PtLaGe (space group I4_1md), r2SCAN structure / LAK / (ρ₀λ)_a, constant mean free path: 19.9 ×10⁻¹⁶ Ω m² / (ρ₀λ)_c, constant mean free path: 28.9 ×10⁻¹⁶ Ω m² / ρλ product (constant mean free path, from the direction-averaged conductivity): 22.2 ×10⁻¹⁶ Ω m²
IrMo2B2 (space group Pnnm), r2SCAN structure, axes c < a < b / DFT (PBEsol) / (ρ₀λ)_a, constant mean free path: 18.7 ×10⁻¹⁶ Ω m² / ρ₀λ product along b (constant mean free path approximation): 11.1 ×10⁻¹⁶ Ω m² / (ρ₀λ)_c, constant mean free path: 17.1 ×10⁻¹⁶ Ω m² / ρλ product (constant mean free path, from the direction-averaged conductivity): 14.8 ×10⁻¹⁶ Ω m²
L12 Rh3Ti / RPBE (remark: not checked against measurements) / resistivity–mean free path product, constant-λ approximation: 7.13 ×10⁻¹⁶ Ω m²
Cu4Pd (space group P4_2/m), r2SCAN structure / r²SCAN + spin-orbit coupling / (ρ₀λ)_a, constant mean free path: 10.7 ×10⁻¹⁶ Ω m² / (ρ₀λ)_c, constant mean free path: 8.76 ×10⁻¹⁶ Ω m² / ρλ product (constant mean free path, from the direction-averaged conductivity): 9.95 ×10⁻¹⁶ Ω m²
Ni3Mg2P (space group R-3m) / r2SCAN meta-GGA (remark: not checked against measurements) / (ρ₀λ)_a, constant mean free path: 16.7 ×10⁻¹⁶ Ω m² / (ρ₀λ)_c, constant mean free path: 5.99 ×10⁻¹⁶ Ω m² / ρλ averaged over directions at constant λ: 10.4 ×10⁻¹⁶ Ω m²
cubic dititanium carbide, r2SCAN structure / DFT (PBEsol) / resistivity–mean free path product, constant-λ approximation: 22.7 ×10⁻¹⁶ Ω m²
Tl5Ca3 (space group Cmcm), r2SCAN structure, axes b < a < c / r2SCAN meta-GGA / (ρ₀λ)_a, constant mean free path: 25.8 ×10⁻¹⁶ Ω m² / ρ₀λ product along b (constant mean free path approximation): 28.5 ×10⁻¹⁶ Ω m² / (ρ₀λ)_c, constant mean free path: 25.1 ×10⁻¹⁶ Ω m² / ρλ product (constant mean free path, from the direction-averaged conductivity): 26.4 ×10⁻¹⁶ Ω m²
pentavanadium trisilicide (space group I4/mcm), r2SCAN structure / r2SCAN meta-GGA / (ρ₀λ)_a, constant mean free path: 26.3 ×10⁻¹⁶ Ω m² / (ρ₀λ)_c, constant mean free path: 26.6 ×10⁻¹⁶ Ω m² / ρλ product (constant mean free path, from the direction-averaged conductivity): 26.4 ×10⁻¹⁶ Ω m²
face-centered cubic lead / r2SCAN meta-GGA (remark: not checked against measurements; the phonons aren't converged; the lattice has imaginary phonons at 295 K in one or more functionals) / resistivity–mean free path product, constant-λ approximation: 8.17 ×10⁻¹⁶ Ω m²
Ga4Nb5 (space group P6_3/mcm), r2SCAN structure / LAK / (ρ₀λ)_a, constant mean free path: 29.1 ×10⁻¹⁶ Ω m² / (ρ₀λ)_c, constant mean free path: 23.2 ×10⁻¹⁶ Ω m² / ρλ product (constant mean free path, from the direction-averaged conductivity): 26.8 ×10⁻¹⁶ Ω m²
ZrRe2 (space group P63/mmc), r2SCAN structure / DFT (PBEsol) / (ρ₀λ)_a, constant mean free path: 12.0 ×10⁻¹⁶ Ω m² / (ρ₀λ)_c, constant mean free path: 10.5 ×10⁻¹⁶ Ω m² / ρλ product (constant mean free path, from the direction-averaged conductivity): 11.5 ×10⁻¹⁶ Ω m²
CaPdSn (space group Pnma), r2SCAN structure, axes b < a < c / DFT (PBEsol) / (ρ₀λ)_a, constant mean free path: 27.6 ×10⁻¹⁶ Ω m² / ρ₀λ product along b (constant mean free path approximation): 17.3 ×10⁻¹⁶ Ω m² / (ρ₀λ)_c, constant mean free path: 16.8 ×10⁻¹⁶ Ω m² / ρλ product (constant mean free path, from the direction-averaged conductivity): 19.5 ×10⁻¹⁶ Ω m²
ReCoB (space group Pnma), r2SCAN structure, axes b < a < c / LAK / (ρ₀λ)_a, constant mean free path: 25.5 ×10⁻¹⁶ Ω m² / ρ₀λ product along b (constant mean free path approximation): 8.58 ×10⁻¹⁶ Ω m² / (ρ₀λ)_c, constant mean free path: 16.2 ×10⁻¹⁶ Ω m² / ρλ product (constant mean free path, from the direction-averaged conductivity): 13.8 ×10⁻¹⁶ Ω m²
D023 Al3Zr (space group I4/mmm), D023 structure / TASK (remark: not checked against measurements) / (ρ₀λ)_a, constant mean free path: 16.7 ×10⁻¹⁶ Ω m² / (ρ₀λ)_c, constant mean free path: 29.6 ×10⁻¹⁶ Ω m² / ρλ averaged over directions at constant λ: 19.5 ×10⁻¹⁶ Ω m²
NiLuGe3 (space group Cmmm), r2SCAN structure, axes c < a < b / r2SCAN meta-GGA / (ρ₀λ)_a, constant mean free path: 15.0 ×10⁻¹⁶ Ω m² / ρ₀λ product along b (constant mean free path approximation): 54.2 ×10⁻¹⁶ Ω m² / (ρ₀λ)_c, constant mean free path: 16.4 ×10⁻¹⁶ Ω m² / ρλ product (constant mean free path, from the direction-averaged conductivity): 20.5 ×10⁻¹⁶ Ω m²
HgY (space group Pm-3m), r2SCAN structure / r²SCAN + spin-orbit coupling / resistivity–mean free path product, constant-λ approximation: 13.5 ×10⁻¹⁶ Ω m²
PtLi (space group P-6m2) / RPBE (remark: not checked against measurements) / (ρ₀λ)_a, constant mean free path: 7.33 ×10⁻¹⁶ Ω m² / (ρ₀λ)_c, constant mean free path: 32.5 ×10⁻¹⁶ Ω m² / ρλ averaged over directions at constant λ: 9.88 ×10⁻¹⁶ Ω m²
LaTe3 (space group Cmcm), r2SCAN structure, axes a < c < b / LAK (remark: without dispersion, so weakly bound layers or chains may lie too far apart) / (ρ₀λ)_a, constant mean free path: 14.9 ×10⁻¹⁶ Ω m² / ρ₀λ product along b (constant mean free path approximation): 3660 ×10⁻¹⁶ Ω m² / (ρ₀λ)_c, constant mean free path: 14.9 ×10⁻¹⁶ Ω m² / ρλ product (constant mean free path, from the direction-averaged conductivity): 22.3 ×10⁻¹⁶ Ω m²
Bi3Rh (space group Pnma), r2SCAN structure, axes b < a < c / r²SCAN + spin-orbit coupling (remark: without dispersion, so weakly bound layers or chains may lie too far apart) / (ρ₀λ)_a, constant mean free path: 50.0 ×10⁻¹⁶ Ω m² / ρ₀λ product along b (constant mean free path approximation): 14.5 ×10⁻¹⁶ Ω m² / (ρ₀λ)_c, constant mean free path: 47.9 ×10⁻¹⁶ Ω m² / ρλ product (constant mean free path, from the direction-averaged conductivity): 27.4 ×10⁻¹⁶ Ω m²
La2Au (space group Pnma), r2SCAN structure, axes b < a < c / DFT (PBEsol) / (ρ₀λ)_a, constant mean free path: 18.3 ×10⁻¹⁶ Ω m² / ρ₀λ product along b (constant mean free path approximation): 16.4 ×10⁻¹⁶ Ω m² / (ρ₀λ)_c, constant mean free path: 36.2 ×10⁻¹⁶ Ω m² / ρλ product (constant mean free path, from the direction-averaged conductivity): 21.0 ×10⁻¹⁶ Ω m²
Ni2ZrSi2 (space group I4/mmm) / HSE06 hybrid DFT (remark: not checked against measurements) / (ρ₀λ)_a, constant mean free path: 11.9 ×10⁻¹⁶ Ω m² / (ρ₀λ)_c, constant mean free path: 7.22 ×10⁻¹⁶ Ω m² / ρλ averaged over directions at constant λ: 9.77 ×10⁻¹⁶ Ω m²
ditantalum nitride (space group P-3m1) / DFT (PBEsol) (remark: not checked against measurements) / (ρ₀λ)_a, constant mean free path: 11.5 ×10⁻¹⁶ Ω m² / (ρ₀λ)_c, constant mean free path: 8.18 ×10⁻¹⁶ Ω m² / ρλ averaged over directions at constant λ: 10.1 ×10⁻¹⁶ Ω m²
SnGa5Ba5 (space group P-6m2), r2SCAN structure / DFT (PBEsol) / (ρ₀λ)_a, constant mean free path: 39.0 ×10⁻¹⁶ Ω m² / (ρ₀λ)_c, constant mean free path: 35.1 ×10⁻¹⁶ Ω m² / ρλ product (constant mean free path, from the direction-averaged conductivity): 37.6 ×10⁻¹⁶ Ω m²
copper germanium sulfide (space group Imm2), r2SCAN structure, axes a < c < b / r²SCAN + spin-orbit coupling (remark: its Fermi surface is small, so slight doping could change this greatly; it has a gap, or nearly one, in some functional, so may be no metal) / (ρ₀λ)_a, constant mean free path: 348 ×10⁻¹⁶ Ω m² / ρ₀λ product along b (constant mean free path approximation): 1460 ×10⁻¹⁶ Ω m² / (ρ₀λ)_c, constant mean free path: 989 ×10⁻¹⁶ Ω m² / ρλ product (constant mean free path, from the direction-averaged conductivity): 657 ×10⁻¹⁶ Ω m²